Calculated properties

Crystal; Symmetry; System; Functional; Calculated maximum bandgap in the neighbourhood of the Fermi energy [eV]; Calculated occupied-unoccupied gap [eV]; observed
tungstenite (tungsten disulphide); No. 194; S-site As, 1 in 16; optB88-vdW; 0.735; 0.000; undoped WS2 (2H, P63/mmc): band gap 1.4 eV (bulk, indirect)
alpha-germanium monotelluride; -; Te-site Sb, 1 in 16; PBE+rVV10L; 0.231; 0.000; undoped GeTe (R3m): optical gap 0.8 eV (crystalline, approximate absorption edge, probably Burstein-shifted above the true gap)
tetragonal Mo₂BiAgO₈; No. 82; -; PBE0; 4.083; 4.083; -
trigonal Al₃PAs₂; No. 156; neutral As on the P site, 24-atom cell; DFT-HSE06; 2.035; 2.035; -